r2SCAN+rVV10 run on adsorbed TaCl5 on hydroxylated hexagonal-phase La2O3(0001) with a hydroxyl density of 10.0 OH nm⁻², coverage 0.83 per nm², intact (remark: one of several forms of this termination; the surface is metastable, as it has a lower form; a bond of the surface opens) finished: min. d(Cl–La), adsorbate Cl to surface La = 3.07 Å, min. d(Ta–O), adsorbate Ta to surface O = 1.83 Å, shortest hydrogen bond donated by surface O-H groups, H···Cl distance = 2.17 Å, largest Ta-Cl bond length change upon adsorption = 0.260 Å